We ran HISS on Hf$_{2}$V$_{2}$C$_{3}$N (R-3m) and found that its V/N is 10 Å3/atom.
When LaHgSbS (R-3m) ((0001) in-plane biaxial strain of -2.4%) is calculated with PET-OMat-S+D3(BJ) (machine-learned potential), the V/N is 27 Å3/atom.